Computed values

RbKSr2I6 (R3), Se substituting for I (site 1 of 2), 1 in 18 | PBEsol | calculated largest E$_g$ near the Fermi energy 3.160 eV | calculated energy separation between the highest filled and lowest empty states 0.246 eV
ordered Ta$_{0.75}$Nb$_{0.25}$N(100) (Imm2), 7.3-Å-thick slab | PBEsol | mean nearest-neighbor separation 2.131 Å | vertical distance between the film's topmost and bottommost nuclei 5.703 Å | minimum interatomic distance 2.041 Å
CdAg$_2$SiS$_4$(100) (I$\bar{4}$2m), 13.8-Å-thick slab | PBEsol | valence band maximum below the vacuum level 6.1 eV
Zn$_2$AuPd$_8$ (C2/m) | PBEsol | B$_0$ 186 GPa
CoPS(100) (Pca2$_1$), 10.7-Å-thick slab | HSE12s | calculated band gap 1.2 eV; vs experimental value: bulk CoPS (pyrite-type derivative, tetragonal): band gap = 0.4 eV (298 K)
Al$_5$Ru$_6$Nb(001) (Immm), 19.1-Å-thick slab | PBEsol | DOS within ~0.2 eV of E$_F$ 0.726 states/eV per atom
Ga$_6$InP$_5$As$_2$ (R3m), neutral Ga vacancy (site 1 of 6), supercell size: 42 atoms, reference: pure elements | LDA (remark: doubtful: it includes the strain energy of another functional's geometry) | defect formation enthalpy ΔH$_f$ 4.4 eV
GdRu2Si2 (I4/mmm), Ga substituting for Si, 10% Ga | PBEsol | unit-cell parameter a 4.159 Å | c 9.565 Å | ⟨d⟩ from the doped site to its 5 NNs 2.469 Å | per-atom volume change ΔV/V$_0$ 0.768 %